First-principles data

Ba₂AgScO₄ (P4/mmm) | PBEsol, with HSE06's band energies | electron weighted mobility μ_w (mobility × DOS mass^(3/2)) 38 cm²/(V s) | electron mobility along the c axis 6 cm²/(V s)
SmBi₃O₆ (R3) | PBEsol, with HSE06's band energies | electron weighted mobility μ_w (mobility × DOS mass^(3/2)) 86 cm²/(V s) | mobility of electrons along the unique axis c of a uniaxial crystal 10 cm²/(V s)
MgGa₂SnN₄ (I4̄2m) | PBEsol, with HSE06's band energies | electron weighted mobility μ_w (mobility × DOS mass^(3/2)) 140 cm²/(V s) | mobility of electrons along the unique axis c of a uniaxial crystal 1700 cm²/(V s)